- Mg4La4CdAg3In4 (P-43m): DFT-r2SCAN isotropic Poisson ratio (VRH) 0.364, vL (polycrystal) 3.496 km/s, shear sound speed (polycrystalline) 1.619 km/s, Debye temperature from elastic constants 185.1 K
- hexagonal Ni₇V (P6̄m2): DFT-HSE06 isotropic Poisson ratio (VRH) 0.344, vL (polycrystal) 6.046 km/s, shear sound speed (polycrystalline) 2.945 km/s, Debye temperature from elastic constants 448.4 K
- cubic Ti₃MgN (Pm3̄m): DFT-r2SCAN isotropic Poisson ratio (VRH) 0.266, vL (polycrystal) 7.925 km/s, shear sound speed (polycrystalline) 4.477 km/s, Debye temperature from elastic constants 606.0 K
- cubic LiRh₇ (Fm3̄m): DFT-r2SCAN isotropic Poisson ratio (VRH) 0.269, vL (polycrystal) 6.100 km/s, shear sound speed (polycrystalline) 3.432 km/s, Debye temperature from elastic constants 478.1 K
- rock-salt barium sulphide (Fm3̄m): DFT-PBEsol isotropic Poisson ratio (VRH) 0.260, vL (polycrystal) 4.309 km/s, shear sound speed (polycrystalline) 2.454 km/s, Debye temperature from elastic constants 255.7 K
- cubic Rb₂SeBr₆ (Fm3̄m), fixed Rb₂SeCl₆ cell: DFT-r2SCAN isotropic Poisson ratio (VRH) 0.313, vL (polycrystal) 3.540 km/s, shear sound speed (polycrystalline) 1.848 km/s, Debye temperature from elastic constants 202.1 K
- Cs2TeBr6 (Fm-3m), on the lattice of Cs2TeI6: DFT-r2SCAN isotropic Poisson ratio (VRH) 0.156, vL (polycrystal) 0.919 km/s, shear sound speed (polycrystalline) 0.587 km/s, Debye temperature from elastic constants 53.28 K
- BaCa3O4 (Pm-3m), on the lattice of SrCa3O4: PBEsol+D3 isotropic Poisson ratio (VRH) 0.289, vL (polycrystal) 7.260 km/s, shear sound speed (polycrystalline) 3.954 km/s, Debye temperature from elastic constants 541.1 K